DFT results

At the r2SCAN level, Sc₃Ru₂Al (P4/mmm) shows a bulk resistivity at room temperature of 10.2 uOhm cm.

At the PBEsol level, ordered ScCuGe₀.₅Sn₀.₅ (P3m1) (remark: doubtful) shows a bulk resistivity at room temperature of 21.7 uOhm cm.